Computed values

## Al1 As1 Co1 Ni1 in Pmc2₁
AM05 results
remark: doubtful: it includes the strain energy of another functional's geometry
heat of formation: -0.3 eV per atom

## Hf1 S2 Se2 Sn1 in P2/m
PET-OMAD-S+D3(BJ) (machine-learned potential) results
heat of formation: -0.9 eV per atom

## Al1 As1 Ga2 P2 in P3m1
rSCAN results
remark: doubtful: it includes the strain energy of another functional's geometry
heat of formation: -0.6 eV per atom

## NaBaPdH3 in P63/mmc
GGA-PBEsol results
heat of formation: -0.5 eV per atom

## Hf4 N3 in R3m
MACE-MPA-0 (machine-learned potential) results
heat of formation: -1.6 eV per atom

## Ru3AlSi2 in P-3m1
GGA-PBEsol results
heat of formation: -0.8 eV per atom

## Ga1 In5 Se6, sheet
optB86b-vdW results
remark: doubtful: it includes the strain energy of another functional's geometry
heat of formation: -0.4 eV per atom

## Sn2SiGe in Imm2
revPBE results
remark: doubtful: it includes the strain energy of another functional's geometry
heat of formation: 0.1 eV per atom

## As1 Ga1 In1 N1 in P3m1
revPBE+D3(BJ) results
remark: doubtful: it includes the strain energy of another functional's geometry
heat of formation: 0.2 eV per atom

## N3 Ti1 Zr2 in P3̄m1
AM05 results
remark: doubtful: it includes the strain energy of another functional's geometry
heat of formation: -1.8 eV per atom

## ZnSnO3 in C2/m
PBE+D3 results
heat of formation: -1.5 eV per atom

## TiMoSi2 in P-6m2
PET-OMat-S (machine-learned potential) results
heat of formation: -0.4 eV per atom

## ordered SrBrCl₀.₅I₀.₅ in P3m1
DFT-LDA results
heat of formation: -2.1 eV per atom

## CdSnGe2O7 in C2
PBE+D3 results
remark: doubtful: it includes the strain energy of another functional's geometry
heat of formation: -1.5 eV per atom

## ordered Sn₀.₅Ge₀.₅Bi₂Se₄ in Cm, sheet, 1 monolayer
rev-vdW-DF2 results
heat of formation: -0.3 eV per atom

## SrTaNb2C6 in Cm
rSCAN results
remark: doubtful: it includes the strain energy of another functional's geometry
heat of formation: 0.0 eV per atom